## MnN (space group I4/m), (110) surface, 15.8 Å film
GGA-PBEsol results
E_surf: 1.00 J m-2

## (110)-oriented Heusler ScPt2In surface, 6.9-Å-thick slab
vdW-DF3-opt1 results
remark: doubtful: it includes the strain energy of another functional's geometry
E_surf: 1.32 J m-2

## InGaAl3Sb5 (space group Cm), (010) surface, 4.4 Å film
HSE results
E_surf: 0.46 J m-2

## (100)-oriented UNCl surface (space group P4/nmm), 11.4-Å-thick slab
MACE-MPA-0 (machine-learned potential) results
E_surf: 0.70 J m-2

## CaMn2NP (space group Cmcm), (100) surface, 7.1 Å film
PET-OMat-S (machine-learned potential) results
E_surf: 1.55 J m-2

## (001)-oriented AuO surface (space group C2/c), 10.2-Å-thick slab
mBEEF results
remark: doubtful: it includes the strain energy of another functional's geometry
E_surf: 1.02 J m-2

## (010)-oriented HgZn4SeTe4 surface (space group Cm), 6.4-Å-thick slab
HSE results
E_surf: 0.25 J m-2

## Mg2CdZnO4 (space group Cm), (010) surface, 6.7 Å film
GGA-PBEsol results
E_surf: 1.10 J m-2